crystal, space group, theory, mean bond length at the Hf site for 6-fold coordination [Å]
Hf2ZrTiO8, P2, DFT (PBE), 2.085
triclinic HfSn2SiO8, P-1, DFT (PBE), 2.165